First-principles data

AlN(0001) slab with three F adatoms per four first-layer Al atoms, surface Al atom (bonded to 3 N, and to Cl of the adsorbate; 1.7 Å below the adsorbate-free surface's top heavy atom; one of 3 alike) beside intact adsorbed SiCl4, coverage = 1.00/nm2
functional: HSE06 ΔSCF on r²SCAN+rVV10 geometries
remark: its lab check passed, but had no case like this; the slab has an unscreened polarization field; the slab's own field lowers the top's lines by roughly 0.55 eV against the substrate's; its calibration, in a metal, may not carry over; at best metastable, as a reacted form is lower; a bond of the surface opens
Al 2p3/2 binding energy (referenced to the vacuum level of the adsorbate-free surface, calibrated to one measured line): 80.58 eV

Al3Cu2 (space group P-3m1), freestanding 0.61-nm-diameter nanowire oriented along the [0001] direction, 10 atoms per unit cell, composition Al6Cu4
functional: PBEsol on rescaled r²SCAN geometries
remark: this method missed its lab check on elements' work functions; partly reconstructed from the ideal cut; counted from a Fermi level inside its gap
work function Φ: 4.26 eV

Si2Cl6* on Si-terminated CoSi2(111) at a preadsorbed Cp coverage of 3.4 nm⁻², slab area 1.49 × 10⁻¹⁴ cm² per cell
functional: optB88-vdW//rev-vdW-DF2
remark: the same calculation in rev-vdW-DF2 missed its lab check on clean surfaces; the search may have missed a lower arrangement of the layer
adsorption energy, with more negative values meaning stronger binding: -0.78 eV

GaAlSb2 (space group P-4m2), interstitial W, an ordered alloy
functional: DD-RSH-CAM
remark: a lower state may be missing; this method missed its lab check
lowest stable net charge: 0.00 e

unsaturated Ga bond with As_2O back-bonds near the interface of Al2O3 on cation-terminated In0.5Ga0.5As(001), 0.5 Å into the In0.5Ga0.5As from interface 2, the lower cation-terminated (001) face of In0.5Ga0.5As against Al2O3, total charge 0, reaction: Ga-F + H2O → Ga-OH + HF
functional: r2SCAN meta-GGA
remark: one path at one site in one model; an end point may not be fully relaxed; more than one step, with one saddle converged; the path dips below its end; not checked against measurements
reverse energy barrier: 0.61 eV

a-In–Ga–Zn–O with cation ratio In:Ga:Zn = 3:2:1, mean spectrum of 8 random O atoms, quenched, defect-free, sample ID 5, 1 eV broadening applied, energy calibrant: measured ZnO peak
functional: r²SCAN with half a core hole
remark: such values missed their lab check; a learned potential made the glass
oxygen K-edge photoabsorption onset (defined by σ reaching 0.25 Mb): 531.86 eV
intensity-weighted mean energy of the O K-edge absorption (528–548 eV): 538.65 eV
position of the 1st of 3 absorption peaks at the O K edge: 534.4 eV
E_peak (O K-edge XAS, 2nd of 3 peaks): 535.9 eV
position of the 3rd of 3 oxygen K-edge X-ray absorption peaks: 537.9 eV

diamond cubic Si (space group Fd-3m), S on Si's site next to interstitial H, charge 0, spin 1/2, about C3v symmetry, nucleus: H with 1 Si at 1.52 Å, part of the defect, 5.9 Å from the atom with the most spin
functional: PBEsol on HSE06 geometries
remark: the cell is far too small for this state
A_iso(¹H): 7.03 MHz
¹H dipolar hyperfine coupling T (A∥ = a_iso + 2T): 0.10 MHz
spin density integrated over the atom's Voronoi cell: 0.004 electrons

the aqueous cleavage of the Si-Si bond of SiH(SiH3)2-SiH3 (a cluster model of silicon) by HF2⁻, 1 further explicit water, etchant at 1 mol/L, associative path
functional: PBE0-D3(BJ)/SMD//B3LYP-D4
remark: this method missed its lab check; in ωB97M-V/SMD it lies below a neighboring minimum, so is no barrier from that side; with so few waters the separated reactants lie too high, so the etchant seems too reactive
Gibbs free energy of TS3 (H transfer) relative to the separated reactants at 25 °C: 106.7 kJ/mol

α-calcium fluoride, O-for-F substitution, overall spin moment 1 μB when the defect charge is 0, 0 μB when it is -1
functional: HSE06 hybrid DFT
remark: such energies were too low in their lab check
vertical PL energy, conduction band electron captured by the defect at q = 0: 3.21 eV
Franck-Condon photoionization energy for hole release from charge 0: 6.24 eV

gaseous Si(nBu)Cl2, name: butyldichlorosilicon
functional: binary-encounter-Bethe (BEB) theory on G0W0 levels//ωB97X-D3(BJ)
remark: not checked against measurements
σ_ion (total, electron impact, 70 eV): 21.7 Å²
σ_ion (total, electron impact, 100 eV): 20.7 Å²
σ_ion (total, electron impact, 200 eV): 16.0 Å²
σ_ion (total, electron impact, 500 eV): 9.15 Å²
σ_ion (total, electron impact, 1000 eV): 5.49 Å²

a-In–Ga–Zn–O with cation ratio In:Ga:Zn = 5:1:3, Zn atom (bonded to 5 O at 2.00 to 2.17 Å), quenched sample no. 5, free of defects
functional: r²SCAN with semicore states
remark: such values missed their lab check; a learned potential made the glass
C_Q (e²qQ/h) of ⁶⁷Zn: -21.5 MHz

LaF3(0001), ligand transfer F* + SiF2Cl2 → Cl* + SiF3Cl, which hands Cl to a top La atom (originally bonded to 9 F), 1.33 nm² cell
functional: RPBE//r²SCAN+rVV10
remark: not checked against measurements
energy of the deepest minimum found relative to the separated reactants: -0.06 eV

amorphous indium-gallium oxide (3:1 In:Ga), In atom (neighbours O at 2.09, 2.10, 2.11, 2.14, 2.19 and 2.63 Å; nearest metal In at 3.22 Å; 3.15 Å from the defect) at interstitial H (charge +1; as a hydroxyl; nearest metals Ga at 2.5 Å, In at 2.5 Å, In at 2.6 Å, In at 2.6 Å and In at 3.1 Å)
functional: LAK on r²SCAN geometries
remark: such values missed their lab check, which had only other elements; a learned potential made the glass
¹¹⁵In NQCC (C_Q): 173 MHz
EFG asymmetry parameter η: 0.23

4H-SiC (space group P63mc), Be on Si's site next to interstitial F, 4H polytype, charge 0, spin 1/2, on the hexagonal site of Si, about Cs symmetry, nucleus: Si with 4 C at 1.84 to 1.89 Å, 1.84 Å from the atom with the most spin
functional: DD-PBE0 on HSE06 geometries
spin density integrated over the atom's Voronoi cell: 0.011 electrons

CH3CHCH on Al-terminated D0₂₃-ZrAl3(110)
functional: rev-vdW-DF2
minimum adsorbate–surface C–Al distance: 2.03 Å
intra-adsorbate C–H bond length: 1.10 Å
longest C–C bond in the adsorbed species: 1.50 Å

cation-codoped polar orthorhombic ZrO2 containing La (6.25% of cation sites) and Ta (6.25% of cation sites), +2% biaxial strain relative to the polar phase's (001) plane, lowest-energy orientation for this phase, one Zr28La2Ta2O64 SQS cell
functional: r2SCAN meta-GGA
remark: not checked against measurements
energy above the polar Pca2_1 film: -9.7 meV per formula unit